Computed values

Compound & Symmetry & System & Method & Remark & Result \\
\hline
TiRuAl₆ & P4/mmm, #123 & - & PBEsol & without LO-TO splitting & top zone-centre optical mode 380 cm-1 \\
In₇P₃As₃Sb & R3m, #160 & - & r2SCAN & metallic, and in good metals electrons carry most of the heat; the lattice part leaves out scattering by electrons, so may be too high & lowest q = 0 optical phonon frequency ν_opt (minus sign if imaginary) 24.99 cm-1; average κL at room temperature 13.32 W m-1 K-1; in-plane (⊥ c) lattice thermal conductivity at room temperature 14.45 W m-1 K-1; lattice contribution to the c-axis thermal conductivity at room temperature 11.08 W m-1 K-1; isotopically pure lattice thermal conductivity κ_pure at room temperature, averaged over x, y and z 13.36 W m-1 K-1 \\
Ti₃Nb₂AlRu₆ & C2/m, #12 & - & revTPSS & doubtful: it includes the strain energy of another functional's geometry & energy relative to the composition-weighted average of TiNbRu₂ and TiAlRu₂ in their P4/mmm forms -62.71 meV per atom \\
In7As2Bi5 & R3m & - & N12 & - & electronic density of states near the Fermi level (within about 0.4 eV) 0.148 states/eV per atom \\
MgHg2ZnTe4 & R3m & - & HSE06 & without LO-TO splitting & top zone-centre optical mode 263 cm-1 \\
NbAu₂Zn₃ & P4/mmm, #123 & - & r2SCAN+rVV10 & - & electronic density of states near the Fermi level (within about 0.2 eV) 0.383 states/eV per atom \\
Ba₃BeN₂Se & P4/mmm, #123 & - & HISS+SOC & - & atomic volume 25.3 Å^3/atom \\
NaGaPH & P3m1, #156 & - & PET-MAD-S 1.6 (machine-learned potential) & - & Voigt–Reuss–Hill shear modulus 29.00 GPa; Hill Young's modulus EH 70.40 GPa; stiffness matrix element C11 122.0 GPa; stiffness matrix element C12 32.05 GPa; stiffness matrix element C13 15.10 GPa; stiffness matrix element C33 46.27 GPa \\
InAlBP₃ & Cm, #8 & - & r2SCAN & - & atomic volume 18.6 Å^3/atom \\
NbCu & P63/mmc & - & PET-MAD-S 1.6 (machine-learned potential) & doubtful: it relaxed to a cell whose proportions differ from the given one's by over 8% & stiffness matrix element C44 73.18 GPa; ν (Hill average) 0.388; vL (polycrystal) 4.905 km s⁻¹; isotropic aggregate VS 2.099 km s⁻¹; Debye temperature ΘD from the average sound velocity 277.8 K \\
AgAlIn2 & Amm2 & - & optB88-vdW & - & computed VBM–CBM gap 0.00 eV \\
Sc2ZrN3 & Immm & -1.5% uniaxial strain along [010], other dimensions held & SevenNet-l3i5 (machine-learned potential) & - & E_strained − E_unstrained 3.695 meV per atom; stress along the uniaxial loading direction (positive for tension) -6.931 GPa \\
Hf₃Pt₂SSe₉ & P3m1, #156 & uniaxial [11̄00] strain of +1%, laterally clamped & r2SCAN+rVV10 & - & lowest q = 0 optical phonon frequency ν_opt (minus sign if imaginary) 12.19 cm-1 \\
NaH₃N₃C₃O₃Cl & R3m, #160 & (0001) in-plane biaxial strain of -2.25% & GW (G0W0@HSE06) & doubtful: the step to a band edge, which was taken from another method's bands, may not hold here & computed VBM–CBM gap 8.84 eV \\
GaAlBAs₃ & P3m1, #156 & (0001) in-plane biaxial strain of +3% & PBEsol & - & atomic volume 20.6 Å^3/atom \\
Rb₂InBiI₆ & R3̄, #148 & - & r2SCAN & - & atomic volume 48.6 Å^3/atom \\